First-principles data

| crystal | system | theory | remark | reactive adsorption energy relative to the gas-phase molecule (negative = exothermic) [eV] |
|---|---|---|---|---|
| EtSH adsorbed on bare tetragonal SrTiO3(001), SrO-ended | coverage 0.83 per nm², reacted: split into C2H5S (on Sr) and H (on O), 1 S-H bond opened | RPBE-D3//r2SCAN+rVV10 | not checked against measurements; the real surface's reconstruction is left out; other products may be lower | -1.88 |
| HBr on clean InAs(110) | coverage 0.64 per nm², reacted: split into Br (on In) and H (on As), 1 Br-H bond opened | HSE06-D3//r2SCAN+rVV10 | the same calculation in r2SCAN+rVV10 missed its lab check; other products may be lower | -1.33 |